the gas-phase abstraction Ir(Me-amd)(CO)2 + CH3 → Ir(CH3NC(CH3)NCH2)(CO)2 + CH4, Me-amd: N,N'-dimethylacetamidinate
functional: transition-state theory with Eckart tunneling on PBE0-D3(BJ)//ωB97X-D3(BJ)
remark: not checked against measurements
log10 of the bimolecular rate constant in cm³/(molecule·s) at 100 °C (high-pressure limit): -14.9
log10 of the bimolecular rate constant in cm³/(molecule·s) at 200 °C (high-pressure limit): -14.6
log10 of the bimolecular rate constant in cm³/(molecule·s) at 300 °C (high-pressure limit): -14.3
log10 of the bimolecular rate constant in cm³/(molecule·s) at 400 °C (high-pressure limit): -14.1

4H-carborundum, complex of a Si-on-C antisite defect and H at an interstitial site, cubic-like C lattice site (k), N↑ − N↓ = 0 at charge +1 and 1 at charge 0 (moments in μB), local-minimum but not lowest-energy structure at charge 0
functional: DD-r2SCAN
remark: one charge is never the lowest (negative U); such values missed their lab check
E_rel (q = +1, from the q = 0 geometry): 0.77 eV
Huang–Rhys factor for lattice relaxation after the charge-state change 0 → +1, evaluated in charge state +1: 8.3
effective phonon frequency ħΩ for charge state +1 in the +1/0 configuration coordinate diagram: 89 meV
E_rel (q = 0, from the q = +1 geometry): 0.58 eV
Huang–Rhys factor for lattice relaxation after the charge-state change +1 → 0, evaluated in charge state 0: 8.2
effective phonon frequency ħΩ for charge state 0 in the +1/0 configuration coordinate diagram: 66 meV

a 4-atom Pd cluster on monolayer 1T-PtSe2, lowest form found, unreacted with the surface
functional: GGA-PBEsol
remark: the same calculation in r2SCAN+rVV10 missed its lab check; rests on an intact structure that is metastable against reacting with the surface
dissociation energy for loss of one atom as an isolated adatom: 0.49 eV
energy to split into supported clusters of 2 and 2 atoms: 0.83 eV

a-InGaZnO4 terminated by OH at an areal density of 6.9 nm⁻², band of the twist of SiH2 bonded to N and O (one mode per cell) at the reacting site before the step O-H* + O-SiH2(NEt2)* → (O)2SiH2* + HNEt2 (earlier: SiH2(NEt2)2 binds at O-H and loses NEt2 as HNEt2), lateral cell size 1.2 nm²
functional: GGA-PBEsol
remark: not checked against measurements; one small patch, and a learned potential made the glass; rough, from few k-points
in-plane IR intensity per cell (x + y): 18 km/mol

monoclinic hafnium dioxide (P21/c), complex of Nb incorporated on the Hf sublattice and F at an interstitial site, charge -2, spin 1, about C1 symmetry, nucleus: Hf with 7 O at 2.01 to 2.27 Å, 3.37 Å from the atom with the most spin
functional: HSE
remark: hardly checked against measurements for such a metal; the isotropic part lacks core polarization
¹⁷⁷Hf HFC principal value Aii (lowest in magnitude): 6.46 MHz
intermediate-magnitude principal value of the ¹⁷⁷Hf hyperfine tensor: 6.90 MHz
principal component of A(¹⁷⁷Hf) with the largest absolute value: 6.98 MHz

nickel monoaluminide (Pm-3m), Cu on one Ni site paired with O displaced from the center of a second, vacant Ni site, structure type: CsCl, supercell: 108 sites, pair distance: 4.94 Å, site-to-site distance: 4.05 Å, shared host neighbors: none, O coordination: 4 Al + 1 Ni
functional: r²SCAN
shortest oxygen-aluminum distance: 1.97 Å
off-center displacement of O: 1.17 Å

the reaction Ti(N(CH3)2)3(Cp)* + H* → Ti(N(CH3)2)2(Cp)* + HN(CH3)2* on N/Ti-terminated TiN(100)
functional: rev-vdW-DF2
r(Ti···N) of the scissile bond in the transition structure: 2.24 Å
r(N···H) of the newly forming bond in the transition structure: 1.46 Å
magnitude of the imaginary frequency at the transition state in the rigid-slab approximation: 767 cm-1
net charge on the adsorbate at the saddle point (Bader partitioning): -0.09 e
ZPE correction to Ea,fwd: 0.05 eV

indium zinc oxide (amorphous, 5 In per 1 Zn), In atom (bonded to 6 O at 2.07 to 2.40 Å), pristine, quenched model 5
functional: r2SCAN with semicore states
remark: such values missed their lab check, which had only other elements; a learned potential made the glass
¹¹⁵In C_Q: -323 MHz

monoclinic HfO2(001) between Ti3AlC(001) electrodes, Ti atom (bonded to 2 C at 2.02 Å, 1 F at 2.14 Å and 2 Al at 2.77 to 2.88 Å; bonded to the added F; 2.1 Å into the electrode from the electrode's other outer plane) at interstitial F (4.1 Å into the electrode from the electrode's outer plane) in a stack
functional: r²SCAN
remark: one small model of the interface; the stack's own moments are left out
Bader partial charge q of titanium (ground state): 1.28 e

Ge-Se bond breaking by acid hydrolysis (H3O⁺, aqueous) in the GeH2(OH)-SeGeH3 cluster model of GeSe, with 3 extra explicit water molecules and 1 M etchant, via an associative route
functional: ωB97M-V/SMD//B3LYP-D4
remark: this method missed its lab check; probably too high, as the hydronium must stay beside the bond
Gibbs energy change ΔG for forming the prereaction complex from the separated reactants at 25 °C: 25.8 kJ mol⁻¹
ΔG_TS1 relative to infinitely separated reactants (transfer of 4 H), 25 °C: 99.7 kJ mol⁻¹
Gibbs free energy of the first intermediate (bond intact) relative to the separated reactants at 25 °C: 93.5 kJ mol⁻¹
Gibbs free energy change from the separated reactants to the second intermediate, an adduct, at 25 °C: 76.2 kJ mol⁻¹
G_rel of the product complex (25 °C, reference: infinitely separated reactants): 55.5 kJ mol⁻¹

zinc-blende InP (F-43m), Be on In's site next to Se on P's site, charge 0, C3v symmetry
functional: HSE06 at r2SCAN's lattice
⟨d(Be–P)⟩ (defect Be, 3 neighbors, 64-site cell, 1 k-point): 2.233 Å

amorphous mixed oxide of indium, gallium and zinc in the atomic proportions 4:2:3, hydroxyl's O at interstitial H (charge +1)
functional: LAK on r2SCAN geometries
remark: such values missed their lab check; a learned potential made the glass; some sites aren't minima in HSE06; some sites include a lasting rearrangement of the glass
mean absolute ¹⁷O NQCC (C_Q) of 24 oxygen sites: 5.47 MHz
minimum absolute nuclear quadrupole coupling constant C_Q of oxygen-17 among 24 sites: 3.60 MHz
¹⁷O C_Q magnitude (max of 24 sites): 7.01 MHz
standard deviation (1σ) of the magnitude of the ¹⁷O quadrupolar coupling constant C_Q over 24 sites: 1.05 MHz
mean ¹⁷O abs(C_Q), 4 sites bonded to 3 In: 6.14 MHz

β-gallia, complex of Al incorporated on the Ga sublattice and Ti incorporated on the Ga sublattice, charge 0, spin 1/2, on the Ga site with 6 O at a mean 2.00 Å and the Ga site with 6 O at a mean 2.00 Å, about C1 symmetry, nucleus: Ga with 4 O at 1.83 to 1.86 Å, 3.46 Å from the atom with the most spin
functional: PBEsol on HSE06 geometries
CQ(⁶⁹Ga): 15.2 MHz
spin-up minus spin-down electron count in the atom's Voronoi cell: 0.001 electrons

zinc blende ZnTe, O incorporated on the Te sublattice, uncharged defect, oxygen relaxed away from the ideal site
functional: HSE06 (partly with r2SCAN force constants) + T-matrix and Boltzmann transport
remark: the same calculation in r2SCAN missed its lab check
phononic thermal conductivity at 300 K with 1 × 10¹⁷ defects per cubic centimeter: 17.9 W m⁻¹ K⁻¹
lattice component of the thermal conductivity at 300 K with 1 × 10¹⁸ defects per cm³: 17.5 W m⁻¹ K⁻¹
300 K lattice thermal conductivity at a defect density of 1E19 cm-3: 14.9 W m⁻¹ K⁻¹
lattice thermal conductivity at 300 K for a defect concentration of 1 × 10²⁰ cm⁻³: 8.14 W m⁻¹ K⁻¹
lattice thermal conductivity at 300 K for a defect concentration of 1 × 10²¹ cm⁻³: 2.78 W m⁻¹ K⁻¹

(Mg, W)-codoped t-ZrO2 (P42/nmc) with dopants on 3.12% and 3.12% of cation sites, respectively, σ = 0, single SQS configuration, Zr30MgWO64
functional: DFT-LDA
remark: not checked against measurements
longest pseudocubic lattice constant: 5.108 Å

clean α-Al2O3(0001), surface Al atom (bonded to 3 O, and to Br of the adsorbate; 0.2 Å above the adsorbate-free surface's top heavy atom) beside intact adsorbed Br2, 0.73 nm⁻² coverage
functional: r2SCAN+rVV10
min. Al-O bond distance: 1.69 Å
longest Al–O bond: 1.73 Å
r(Al_surf–Br_ads): 2.51 Å

2-atom Co nanocluster on β-Si3N4(10-10) whose surface holds 4.5 NH2 and 4.5 NH per nm², before reaction with the surface
functional: r2SCAN+rVV10
remark: this method missed its lab check; may include a change of the surface itself; an atom lies within the surface
flat-lying to heaped or upright conversion energy: 0.09 eV

Ta(NH3)Cp2 adsorbed on N-terminated ε-TaN(10-11)
functional: optB88-vdW//rev-vdW-DF2
remark: the same calculation in rev-vdW-DF2 missed its lab check
formation energy w.r.t. Ta(s) + CH4(g) + NH3(g) + H2(g): 7.33 eV

isolated Al adatom on Ti(0001) under 3% biaxial tensile strain
functional: GGA-PBEsol
remark: not checked against measurements; the program warned about an electronic state
minimum activation energy for surface diffusion by hopping: 0.076 eV

Mo2N (I41/amd), free-standing 0.48 nm diameter [110] nanowire, 9 atoms per repeat, as Mo6N3
functional: PBEsol on rescaled r2SCAN geometries
remark: not checked against measurements; partly reconstructed from the ideal cut
energy ΔE above the bulk crystalline phase (T = 0 K): 1.664 eV per atom
surface excess energy based on nominal area at 0 K: 2.69 J/m2

reaction MoH2Cp2* + O* → MoH2(cyclo[CCHCHCHCH])(Cp)* + OH* on Mo(321) precovered with 10.8 O per nm², simulation cell of 1.67 nm² in the surface plane
functional: harmonic transition-state theory on rev-vdW-DF2
remark: this method missed its lab check on clean surfaces' barriers; an adsorbate's ring lies on the surface, and has nearly left its metal; an adsorbed state may be short-lived; it may split as it lands; the barrier may be far too high, as the path may not begin at the reactant's lowest pose; may be too fast, as any rise to the separated fragments isn't counted
log10 of the forward rate coefficient in s⁻¹ per surface site at 200 °C, for unit coverages of the reactants: -7.6
log10 of the forward rate coefficient in s⁻¹ per surface site at 300 °C, for unit coverages of the reactants: -3.9
log10 of the forward rate coefficient in s⁻¹ per surface site at 400 °C, for unit coverages of the reactants: -1.4

monoclinic zirconium oxide, H incorporated on the O sublattice, 3-fold O site, q = -1, 1e20 cm⁻³ defects, no phonon-carrier scattering, isotropic average
functional: HSE06 (partly with r2SCAN force constants) + T-matrix and Boltzmann transport
remark: the same calculation in r2SCAN missed its lab check on dopants that give free carriers; the defect's scattering is probably a little low; the change in the bonds probably reaches beyond the atoms calculated; the host's anharmonic force constants fit less well than usual
lattice contribution to the thermal conductivity at 200 K: 13.5 W m⁻¹ K⁻¹
lattice contribution to the thermal conductivity at 400 K: 7.09 W m⁻¹ K⁻¹
lattice contribution to the thermal conductivity at 600 K: 5.06 W m⁻¹ K⁻¹

Q³ α-cristobalite SiO2(101) surface (4.9 SiOH nm⁻²), band of the rock of CH3 bonded to O (2 modes per cell) at the reacting site after the step O-HfCl3* + MeOH → O-HfCl2(OMe)* + HCl (earlier: HfCl4 binds at O-H and loses Cl as HCl), lateral cell size 1.6 nm²
functional: GGA-PBEsol
remark: not checked against measurements; the product may have lower forms
IR intensity per cell with the field normal to the surface: 3.5 km/mol

*CHCHCHCHCCH + *O → *CHCCHCHCCH + *OH on W(110)
functional: harmonic transition-state theory on RPBE//rev-vdW-DF2
log10 of the forward rate coefficient in s⁻¹ per surface site at 200 °C, for unit coverages of the reactants: -3.9
log10 of the forward rate coefficient in s⁻¹ per surface site at 300 °C, for unit coverages of the reactants: -0.8
log10 of the forward rate coefficient in s⁻¹ per surface site at 400 °C, for unit coverages of the reactants: 1.3
lg(k_rev/s⁻¹) at 300 °C, site-normalised, unit coverages: -0.4

amorphous mixed oxide of indium, gallium and zinc in the atomic proportions 1:2:1, Ga atom (bonded to 4 O at 1.80 to 1.89 Å) (the lower in coupling of 2 such), pristine, quenched model 5
functional: r2SCAN with semicore states
remark: such values missed their lab check; a learned potential made the glass
C_Q(⁷¹Ga): 19.2 MHz

initially bare GaN(10-10), after adsorbing 6.1 Cl per nm², 0.99 nm² cell
functional: r2SCAN+rVV10
remark: a rebuilt layer, which a real surface needn't reach
valence band maximum of the slab's upper half relative to vacuum: -6.55 eV
conduction band edge of the slab's upper half on the absolute (vacuum) scale: -4.99 eV

acac ligand detachment from Ir(acac)3* to give Ir(acac)2* + acac* on Ir(211) with H preadsorbed at 5.5 × 10¹⁴ atoms/cm², 1.82 nm² cell, acac: acetylacetonate
functional: optB88-vdW//rev-vdW-DF2
remark: the same calculation in rev-vdW-DF2 missed its lab check on clean surfaces' barriers; any barrier to entering the layer is left out; DFT didn't follow the whole path
transition-state energy relative to the gas-phase reactant: -0.80 eV

N_O at the 180° domain wall parallel to (21-30) in hexagonal wurtzite ZnO, an IDB* broken by a kink at every 2.5 cells, which steps forward by shifting these kinks along, carrying one defect of charge -1 on every 89 Å² of wall
functional: r2SCAN on r2SCAN+rVV10 geometries
remark: not checked against measurements
total barrier to moving the same area of domain wall with no defect present: 0.486 eV

gallium zinc oxide (amorphous, 5 Ga per 1 Zn), O atom (bonded to 2 Ga and 1 Zn; 2.76 Å from the defect) at an O vacancy with one H 2.8 Å away (charge -1; as H on metal; the missing O was bonded to 3 Ga; the metals nearest to the vacant site are Ga at 1.5 Å, Ga at 1.6 Å, Ga at 2.3 Å, Ga at 2.9 Å and Ga at 3.1 Å)
functional: LAK on r2SCAN geometries
remark: such values missed their lab check; a learned potential made the glass; metals trap two of the electrons
electric quadrupole coupling constant C_Q of the O-17 nucleus: 5.41 MHz

MeOH adsorbed on bare diamond(100), with symmetric dimers (2×1), coverage 0.99 per nm², reacted: split into CH3O (on C) and H (on C), 1 O-H bond opened
functional: ωB97M-V//r2SCAN+rVV10
remark: the same calculation in r2SCAN+rVV10 missed its lab check; other products may be lower
adsorption energy with surface reaction, referenced to the gas-phase molecule (exothermic negative): -3.56 eV

molybdenum(IV) sulfide, primary knock-on molybdenum atom, 2H polytype (6 S neighbours), 150-atom box at 0 K on the r2SCAN+rVV10 lattice, knock-on aimed ~3° off one bond and away from its partner, 42° from head-on at a bonded neighbour, 47° from the c axis, clearing the S atom 3.8 Å ahead by 1.3 Å
functional: r2SCAN molecular dynamics
peak kinetic energy of the most energetic secondary recoil for a primary recoil of 6.91 eV: 1.0 eV
peak kinetic energy of the most energetic secondary recoil for a primary recoil of 11.9 eV: 2.4 eV
peak kinetic energy of the most energetic secondary recoil for a primary recoil of 14.3 eV: 2.6 eV
peak kinetic energy of the most energetic secondary recoil for a primary recoil of 17.2 eV: 3.3 eV
peak kinetic energy of the most energetic secondary recoil for a primary recoil of 20.6 eV: 3.2 eV
peak kinetic energy of the most energetic secondary recoil for a primary recoil of 24.8 eV: 3.9 eV

aluminium antimonide (F-43m), Al-site Au in the core of the 90° Al-core Shockley partial, Burgers vector 1/6⟨112⟩, line along ⟨110⟩, glide plane (111), core structure: glide set, with the double-period reconstruction, one defect per 17.5 Å of line
functional: r²SCAN
remark: not checked against measurements
charge transition level ε(+1/0) in the bulk, relative to the VBM: 0.03 eV
charge transition level ε(0/-1) in the bulk, relative to the VBM: 0.32 eV
charge transition level ε(-1/-2) in the bulk, relative to the VBM: 0.65 eV